compound  functional  P-F bond length in the transition state (breaking bond) [Å]  absolute value of the transition-state imaginary frequency, frozen slab [1/cm]  Bader charge on the adsorbate in the transition state (net) [e]  ZPE correction to E$_a$,fwd [eV]
the reaction PF2* → PF* + F* on Co(0001)  rev-vdW-DF2  2.19  208  -0.56  -0.04
PFO* → PO* + F* on Rh(211)  rev-vdW-DF2  2.20  170  -0.55  -0.04